Calculated properties

Task: estimate the r²SCAN result for tetragonal LiDy₂Pd₅ (space group I4/mmm).
Answer: G 58 GPa and Young's modulus 150 GPa

Task: estimate the r²SCAN result for orthorhombic Y₃Au₄Ga₄ (space group Immm).
Answer: G 37 GPa and Young's modulus 98 GPa

Task: estimate the r²SCAN+rVV10 result for tetragonal ordered BaHf₀.₅Ti₀.₅O₃ (space group P4mm).
Answer: G 105 GPa and Young's modulus 258 GPa

Task: estimate the r²SCAN+rVV10 result for HgCdTe2 (space group P-4m2).
Answer: G 13 GPa and Young's modulus 36 GPa

Task: estimate the r²SCAN result for cubic ZrCr₂Al₂₀ (space group Fd3̄m).
Answer: G 56 GPa and Young's modulus 141 GPa

Q: What does r²SCAN+rVV10 give for orthorhombic CaMg₄Zn₂ (space group Cmmm)?
A: The G is 18 GPa and the Young's modulus is 48 GPa.

Task: estimate the r²SCAN result for Ba2CuZn (space group P63/mmc).
Answer: G 4 GPa and Young's modulus 10 GPa

Task: estimate the r²SCAN+rVV10 result for tetragonal K₅AgO₂Se (space group P4/mmm).
Answer: G 12 GPa and Young's modulus 32 GPa

Task: estimate the r²SCAN result for monoclinic YO(OH).
Answer: G 60 GPa and Young's modulus 154 GPa

Q: What does r²SCAN give for orthorhombic VAl (space group Cmmm)?
A: The G is 82 GPa and the Young's modulus is 198 GPa.

Task: estimate the r²SCAN result for tetragonal TaSe₄ (space group P4/mcc).
Answer: G 39 GPa and Young's modulus 94 GPa

Task: estimate the r²SCAN result for orthorhombic ThNi₃Si₂ (space group Imma).
Answer: G 76 GPa and Young's modulus 199 GPa

Q: What does r²SCAN give for hexagonal U₂RhGa₃ (space group P6₃/mmc)?
A: The G is 65 GPa and the Young's modulus is 164 GPa.

Q: What does r²SCAN give for orthorhombic SrNi₅As₃ (space group Cmcm)?
A: The G is 57 GPa and the Young's modulus is 149 GPa.

Q: What does r²SCAN give for tetragonal UAu₄ (space group I4/m)?
A: The G is 21 GPa and the Young's modulus is 59 GPa.

Task: estimate the r²SCAN result for hexagonal LuInO₃ (space group P6₃cm).
Answer: G 65 GPa and Young's modulus 173 GPa

Q: What does GGA-PBEsol give for CaHfIr2 (space group P4/mmm)?
A: The G is 65 GPa and the Young's modulus is 168 GPa.

Task: estimate the r²SCAN+rVV10 result for trigonal CdSb₄Se₇ (space group P3̄m1).
Answer: G 21 GPa and Young's modulus 54 GPa

Q: What does r²SCAN give for tetragonal Mg₄Ag₅In (space group P4/mmm)?
A: The G is 27 GPa and the Young's modulus is 73 GPa.

Task: estimate the r²SCAN result for Zr3SnO8 (space group P1).
Answer: G 86 GPa and Young's modulus 226 GPa

Task: estimate the r²SCAN+U result for rhombohedral BiFeO3 (space group R3c).
Answer: G 45 GPa and Young's modulus 118 GPa

Task: estimate the r²SCAN+U result for monoclinic ScMoO₄ (space group P2/c).
Answer: G 50 GPa and Young's modulus 131 GPa

Task: estimate the r²SCAN result for tetragonal Sr₂Pt₃CuSi₄ (space group P4̄m2).
Answer: G 49 GPa and Young's modulus 129 GPa

Q: What does r²SCAN+rVV10 give for Li2O (space group Fm-3m)?
A: The G is 77 GPa and the Young's modulus is 179 GPa.
In experiments on it, the Young's modulus is 140 GPa (ceramic).

Task: estimate the r²SCAN result for triclinic Sn₈Ge₁₅RuO₄₈ (space group P1).
Answer: G 47 GPa and Young's modulus 118 GPa

Task: estimate the r²SCAN result for Fe3Ni4Al (space group I4/mmm).
Answer: G 85 GPa and Young's modulus 220 GPa

Task: estimate the r²SCAN result for cubic TaO (space group Pm3̄m).
Answer: G 180 GPa and Young's modulus 446 GPa

Task: estimate the r²SCAN result for MnFe14Co (space group R3m).
Answer: G 67 GPa and Young's modulus 177 GPa

Task: estimate the r²SCAN result for orthorhombic LaPdGa (space group Pnma).
Answer: G 23 GPa and Young's modulus 63 GPa

Q: What does r²SCAN+rVV10 give for orthorhombic Ca₅Sb₂Te₂ (space group Cmce)?
A: The G is 24 GPa and the Young's modulus is 61 GPa.

Task: estimate the r²SCAN result for Mg6SiO8 (space group Fm-3m).
Answer: G 121 GPa and Young's modulus 289 GPa

Q: What does r²SCAN give for tetragonal ThCoSi₃ (space group I4mm)?
A: The G is 79 GPa and the Young's modulus is 199 GPa.